Simulation summary

crystal; system; functional; remark; result
clean Cu(100); ordered monolayer of the amine C4H11N (R-NH2 → RNH2*, R = butyl), molecular coverage 4.51 nm⁻², 2 per periodic cell; rev-vdW-DF2; "not checked against measurements; not every molecule is bonded to the surface"; "reaction energy per molecule (from the uncoated surface and the gas, negative if favourable) -0.93 eV; reaction energy per area (from the uncoated surface and the gas, negative if favourable) -4.2 eV/nm²"
clean α-Al2O3(0001) surface; ordered monolayer of the thiol C12H26S (R-SH → RS* + H*, R = dodecyl, H* on a surface anion), molecular coverage 5.11 nm⁻², 1 per periodic cell; rev-vdW-DF2; not checked against measurements; "reaction energy per molecule (from the uncoated surface and the gas, negative if favourable) -2.32 eV; reaction energy per area (from the uncoated surface and the gas, negative if favourable) -11.8 eV/nm²"
bare rutile TiO2(110); ordered monolayer of the thiol C4H10S (R-SH → RS* + H*, R = butyl, H* on a surface anion), molecular coverage 5.23 nm⁻², 2 per periodic cell; BEEF-vdW on rev-vdW-DF2 geometries; "not checked against measurements; sensitive to the slab's thickness; not every molecule is bonded to the surface; protons moved, so the layer isn't quite the equation's product"; reaction energy per molecule (from the uncoated surface and the gas, negative if favourable) -0.55 eV
clean (001) surface of monoclinic HfO2; ordered monolayer of the alcohol C12H26O (R-OH → RO* + H*, R = dodecyl, H* on a surface anion), molecular coverage 3.79 nm⁻², 1 per periodic cell; rev-vdW-DF2; not checked against measurements; "reaction energy per molecule (from the uncoated surface and the gas, negative if favourable) -3.02 eV; reaction energy per area (from the uncoated surface and the gas, negative if favourable) -11.4 eV/nm²"
bare W(110); ordered monolayer of the amine C4H11N (R-NH2 → RNH2*, R = butyl), 4.72 molecules per nm², 1 per cell; optB88-vdW on rev-vdW-DF2 geometries; not checked against measurements; reaction energy per molecule (from the uncoated surface and the gas, negative if favourable) -1.47 eV
bare monoclinic WO3(001); ordered monolayer of the phosphonic acid C12H27O3P (R-PO(OH)2 → RPO3H* + H*, R = dodecyl, H* on a surface anion), 3.69 molecules per nm², 2 per cell; BEEF-vdW on rev-vdW-DF2 geometries; "not checked against measurements; protons moved, so the layer isn't quite the equation's product"; reaction energy per molecule (from the uncoated surface and the gas, negative if favourable) -2.08 eV
clean Mo(110); ordered monolayer of the thiol C18H38S (R-SH → RS* + ½ H2, R = octadecyl), molecular coverage 4.77 nm⁻², 1 per periodic cell; optB88-vdW on rev-vdW-DF2 geometries; not checked against measurements; reaction energy per molecule (from the uncoated surface and the gas, negative if favourable) -4.47 eV
clean TiN(100) surface; ordered monolayer of the amine C18H39N (R-NH2 → RNH2*, R = octadecyl), molecular coverage 3.2 nm⁻², 2 per periodic cell; r2SCAN+rVV10 on rev-vdW-DF2 geometries; not checked against measurements; "reaction energy per molecule (from the uncoated surface and the gas, negative if favourable) -2.51 eV; work function of the uncoated surface 2.79 eV"
clean (-111) surface of monoclinic ZrO2; ordered monolayer of the carboxylic acid C13H26O2 (R-COOH → RCOO* + H*, R = dodecyl, H* on a surface anion), molecular coverage 4.51 nm⁻², 2 per periodic cell; r2SCAN+rVV10 on rev-vdW-DF2 geometries; not checked against measurements; reaction energy per molecule (from the uncoated surface and the gas, negative if favourable) -3.06 eV